Computed values

We ran r2SCAN on the (10$\bar{1}$0) face of aluminum sulfide Al$_{2}$S$_{3}$ (space group R$\bar{3}$c) (5.2 Å thick film) and found that its CBM depth below vacuum is 3.57 eV.
When a 2D sheet of yttrium chloride YCl (space group R$\bar{3}$m) (1 ML) is calculated with PBE+D3(BJ), the density of states at the Fermi energy is 2.038 states/eV per atom.
We ran PBE on the (1 0 0) face of niobium arsenide NbAs (space group I4$_{1}$md) (3.5 Å thick film) and found that its surface energy σ is 1.68 J/m².
When the ZnSiAsSb (11$\bar{2}$0) surface (space group R3m) (6.1 Å thick film) is calculated with PBEsol, the surface energy σ is 0.61 J/m².